DFT results

Calculations on the reaction Al(CH3)2* + MoO2I2* → Al(CH3)2I* + MoO2I* on Mo(321) with harmonic transition-state theory on r2SCAN+rVV10//rev-vdW-DF2 (remark: the same calculation in rev-vdW-DF2 missed its lab check on barriers; the barrier may be too low, as DFT didn't follow the whole path; only an estimate, as no saddle converged) yield a log10(k_f/s⁻¹) at 200 °C, per site at unit coverages of 6.7, a log10(k_f/s⁻¹) at 300 °C, per site at unit coverages of 7.6 and a log10(k_f/s⁻¹) at 400 °C, per site at unit coverages of 8.3.
With r2SCAN-D4//ωB97X-D3(BJ), we obtain for the removal of one oxygen atom from an isolated SO₂Cl₂ molecule to leave SOCl₂ (remark: not checked against measurements) a ΔE_diss(0 K) of 4.09 eV.
With ωB97X-D3(BJ), we obtain for the transition state of the gas-phase reaction Ru(EtCp)2 + SiH(NH2)3 → RuH(EtCp) + Si(NH2)3(cyclo[C(CH2CH3)CHCHCHCH]) (singlet path; second reactant: a molecular model of a hydride on nitride; surface modeled: silicon nitride) (remark: another of the model's groups binds in the highest saddle, which may lie too low) an absolute value of the imaginary frequency of 232 1/cm, a d(Ru–Si) of the additional bond between the reactants of 2.54 Å, a Mayer bond order of the extra ruthenium–silicon bond connecting the two reactant fragments of 0.34, a d(Ru–N) of the additional bond between the reactants of 2.15 Å, a Mayer bond order of the extra ruthenium–nitrogen bond connecting the two reactant fragments of 0.43 and a q_Hirshfeld (first reactant fragment) of 0.00 e.
With ωB97M-V without VV10//ωB97X-D3(BJ), we obtain for gaseous NiCl2(AsH3) (name: (arsine)dichloronickel) a molecular dipole moment of 4.60 D.